First-principles data

1. trinickel aluminide (Ni3Al) (Pm-3m), bound O–vacancy pair, with the vacancy on the Ni site,, O coordinated by 4 Ni: r2SCAN meta-GGA (remark: run without spin, though r2SCAN would give the crystal moments) vibrational energy ħω of O in the fixed host (lowest of three modes) 40 meV, vibrational energy ħω of O in the fixed host (middle of three modes) 48 meV, vibrational energy ħω of O in the fixed host (highest of three modes) 48 meV
2. iridium (Ir) (Fm-3m), one oxygen atom captured by a single vacancy, O coordinated by 3 Ir: r2SCAN meta-GGA vibrational energy ħω of O in the fixed host (lowest of three modes) 58 meV, vibrational energy ħω of O in the fixed host (middle of three modes) 64 meV, vibrational energy ħω of O in the fixed host (highest of three modes) 64 meV
3. Ni (Fm-3m), O migration by the interstitial mechanism, ferromagnetic, at the highest saddle for diffusion in three dimensions, O next to 4 Ni: RPBE vibrational energy ħω of O in the fixed host (lower of two modes across the path) 69 meV, vibrational energy ħω of O in the fixed host (higher of two modes across the path) 70 meV
4. titanium trialuminide (TiAl3) (I4/mmm), oxygen at an interstitial site (O_i), energetically preferred site, O with 3 Al and 2 Ti neighbors: r2SCAN meta-GGA vibrational energy ħω of O in the fixed host (lowest of three modes) 34 meV, vibrational energy ħω of O in the fixed host (middle of three modes) 52 meV, vibrational energy ħω of O in the fixed host (highest of three modes) 54 meV
5. aluminum (Al) (Fm-3m), one oxygen atom captured by a single vacancy, O coordinated by 3 Al: r2SCAN meta-GGA vibrational energy ħω of O in the fixed host (lowest of three modes) 39 meV, vibrational energy ħω of O in the fixed host (middle of three modes) 69 meV, vibrational energy ħω of O in the fixed host (highest of three modes) 69 meV
6. dinickel silicide (Ni2Si) (Pnma), bound O–vacancy pair, with the vacancy on the Si site,, oxygen with 1 Si and 4 Ni in its coordination shell: r2SCAN meta-GGA vibrational energy ħω of O in the fixed host (lowest of three modes) 44 meV, vibrational energy ħω of O in the fixed host (middle of three modes) 57 meV, vibrational energy ħω of O in the fixed host (highest of three modes) 72 meV
7. titanium disilicide (TiSi2) (Cmcm), diffusion of interstitial oxygen, highest TS for 2D diffusion in the (010) plane, O coordination: 3 Si + 1 Ti: r2SCAN meta-GGA vibrational energy ħω of O in the fixed host (lower of two modes across the path) 54 meV, vibrational energy ħω of O in the fixed host (higher of two modes across the path) 80 meV
8. niobium (Nb) (Im-3m), one oxygen atom captured by a single vacancy, O coordinated by 5 Nb: r2SCAN meta-GGA vibrational energy ħω of O in the fixed host (lowest of three modes) 51 meV, vibrational energy ħω of O in the fixed host (middle of three modes) 51 meV, vibrational energy ħω of O in the fixed host (highest of three modes) 52 meV